First-principles data

At the r2SCAN+U level, Cs2UBr2F4 [Immm] shows a distance to the next valence band of its spin of 0.10 eV and a distance to the valence top of the other spin of 1.84 eV.
According to r2SCAN+U+rVV10, FeUI6 [C2/m] has a distance to the next valence band of its spin of 0.00 eV.
According to r2SCAN+U, CeZnB5O10 [P21/c] has a distance to the next valence band of its spin of 0.00 eV and a distance to the valence top of the other spin of 2.58 eV.
At the r2SCAN+U+rVV10 level, KMnAsCl6 [P312] shows a distance to the next valence band of its spin of 0.00 eV.
At the DFT (r2SCAN) level, sodium iron arsenide [P4/nmm] shows a distance to the next valence band of its spin of 0.65 eV.
According to r2SCAN+rVV10, Cs2Pr2PaSe6 [C2/m] has a distance to the next valence band of its spin of 1.77 eV and a distance to the valence top of the other spin of 1.80 eV.
At the r2SCAN+rVV10 level, RbEuAsS3 [P21/c] shows a distance to the next valence band of its spin of 0.00 eV and a distance to the valence top of the other spin of 2.00 eV.
According to r2SCAN+U, TlFe3(CO3)4 [C2] has a distance to the next valence band of its spin of 0.00 eV.
At the DFT (r2SCAN) level, KTlRuF6 [I-4m2] shows a distance to the next valence band of its spin of 0.70 eV.
According to r2SCAN+U, MnCr2Ti3(PO4)6 [P1] has a distance to the next valence band of its spin of 0.41 eV.
According to r2SCAN+U, NiAu2F8 [P21/c] has a distance to the next valence band of its spin of 0.06 eV.
According to DFT (r2SCAN), Na3Yb2(BO3)3 [Amm2] has a distance to the next valence band of its spin of 0.09 eV.
At the r2SCAN+rVV10 level, Tl3Ce2YS6 [C2/m] shows a distance to the next valence band of its spin of 0.00 eV and a distance to the valence top of the other spin of 1.02 eV.
At the r2SCAN+U+rVV10 level, KCaMnBr5 [C2/c] shows a distance to the next valence band of its spin of 0.00 eV.
At the DFT (r2SCAN) level, Li3Rh2NpSe6 [C2/m] shows a distance to the next valence band of its spin of 0.15 eV.
At the r2SCAN+U level, Sr2GdMoO6 [P21/c] shows a distance to the next valence band of its spin of 0.00 eV.